We ran PBE0-D3(BJ)//ωB97X-D3(BJ) on the reaction of SiH(OCH₃)₃ with H₂ to form SiH₂(OCH₃)₂ and CH₃OH in the gas phase (remark: the same calculation in ωB97M-V missed its lab check on activation energies) and found that its ΔH‡(298 K) relative to separated reactants on the singlet surface is 200.1 kJ/mol.
We ran ωB97M-V//ωB97X-D3(BJ) on the homogeneous gas-phase silylation step SiH₃N(CH₃)₂ + Si₂Cl₆ → SiH₃SiCl₃ + SiCl₃N(CH₃)₂ (remark: not checked against measurements) and found that its ΔH‡(298 K) relative to separated reactants on the singlet surface is 106.4 kJ/mol.
We ran ωB97M-V//ωB97X-D3(BJ) on the gas-phase ligand exchange via proton transfer InF₃ + CH₃C(O)OH → In(CH₃C(O)O)F₂ + HF (remark: this method missed its lab check on activation energies; the saddle lies below the separated products) and found that its ΔH‡(298 K) relative to separated reactants on the singlet surface is -98.2 kJ/mol.
When the gas-phase protolysis Ga(C2H5)2(NH2) + NH3 → Ga(C2H5)(NH2)2 + C2H6 is calculated with PW6B95-D3(BJ)//ωB97X-D3(BJ) (remark: the same calculation in ωB97M-V missed its lab check on activation energies), the ΔH‡(298 K) relative to separated reactants on the singlet surface is 90.9 kJ/mol.
We ran PW6B95-D3(BJ)//ωB97X-D3(BJ) on the gas-phase reaction MoCp2 + C6H5OH → MoH(OC6H5)Cp2 (second reactant: a molecular model of a phenolic hydroxyl; surface modeled: an oxidised carbon mask, or a resist) (remark: not checked against measurements) and found that its transition-state enthalpy relative to the separated reactants at 298 K for the triplet pathway is 80.0 kJ/mol.
We ran CCSD(T)//ωB97X-D3(BJ) on the gas-phase protolysis HfCl3F + HF → HfCl2F2 + HCl (remark: the same calculation in ωB97M-V missed its lab check on activation energies; its basis overbinds saddles with such heavy atoms, so the barrier is probably too low) and found that its ΔH‡(298 K) relative to separated reactants on the singlet surface is -3.1 kJ/mol.
When the vapor-phase conversion of Ti(CH₃)Cl₃ and SiCl₄ into TiCl₄ and SiCl₃CH₃ by exchange of ligands is calculated with CCSD(T)//ωB97X-D3(BJ) (remark: not checked against measurements; its basis overbinds saddles with such heavy atoms, so the barrier is probably too low), the ΔH‡(298 K) relative to separated reactants on the singlet surface is 145.8 kJ/mol.
When the reaction of Pt(CH₃)₂(CO)₂ with HI to form Pt(CH₃)I(CO)₂ and CH₄ in the gas phase is calculated with r²SCAN-D4//ωB97X-D3(BJ) (remark: the same calculation in ωB97M-V missed its lab check on activation energies), the ΔH‡(298 K) relative to separated reactants on the singlet surface is 43.6 kJ/mol.
When the vapor-phase conversion of ReF₆ and SiH₂Cl₂ into ReHF₅ and SiHCl₂F by exchange of ligands is calculated with PW6B95-D3(BJ)//ωB97X-D3(BJ) (remark: not checked against measurements; strong spin-orbit coupling is left out), the H(TS) − H(separated reactants) at 298 K on the doublet (S = 1/2) surface is 69.8 kJ/mol.
We ran r²SCAN-D4//ωB97X-D3(BJ) on the gas-phase ligand exchange MoHCp(CO)3 + Zn(C2H5)2 → Mo(C2H5)Cp(CO)3 + ZnH(C2H5) (remark: not checked against measurements; a lower saddle may exist) and found that its ΔH‡(298 K) relative to separated reactants on the singlet surface is 162.0 kJ/mol.
When the gas-phase protolysis Mo(CH2CHCH2)Cp(CO)2 + CH3CH(CH3)OH → Mo(CH3CH(CH3)O)Cp(CO)2 + CH3CHCH2 is calculated with r²SCAN-D4//ωB97X-D3(BJ) (remark: the same calculation in ωB97M-V missed its lab check on activation energies), the ΔH‡(298 K) relative to separated reactants on the singlet surface is 62.7 kJ/mol.
When the homogeneous gas-phase silylation step CuI + Si₂Cl₆ → Cu(SiCl₃) + SiCl₃I is calculated with CCSD(T)//ωB97X-D3(BJ) (remark: not checked against measurements; the saddle lies below the separated products; its basis overbinds saddles with such heavy atoms, so the barrier is probably too low), the ΔH‡(298 K) relative to separated reactants on the singlet surface is -1.7 kJ/mol.
We ran r²SCAN-D4//ωB97X-D3(BJ) on the reaction of In(CH₃)₂(OH) with H₂O to form In(CH₃)(OH)₂ and CH₄ in the gas phase (remark: the same calculation in ωB97M-V missed its lab check on activation energies) and found that its ΔH‡(298 K) relative to separated reactants on the singlet surface is 39.8 kJ/mol.
We ran PW6B95-D3(BJ)//ωB97X-D3(BJ) on the gas-phase abstraction Sb(N(CH3)2)3 + CH3 → Sb(CH3NCH2)(N(CH3)2)2 + CH4 (remark: the same calculation in ωB97M-V missed its lab check on activation energies) and found that its H(TS) − H(separated reactants) at 298 K on the doublet (S = 1/2) surface is 20.1 kJ/mol.
We ran r²SCAN-D4//ωB97X-D3(BJ) on the gas-phase protolysis MoH(CH3O)Cp2 + CH3OH → Mo(CH3O)2Cp2 + H2 (remark: the same calculation in ωB97M-V missed its lab check on activation energies) and found that its ΔH‡(298 K) relative to separated reactants on the singlet surface is 169.7 kJ/mol.
We ran ωB97M-V//ωB97X-D3(BJ) on the gas-phase addition reaction of RuOF₄ with N₂H₄ giving Ru(NH₂NH)(OH)F₄ (remark: not checked against measurements; spin-contaminated) and found that its ΔH‡(298 K) relative to separated reactants on the singlet surface is 7.1 kJ/mol.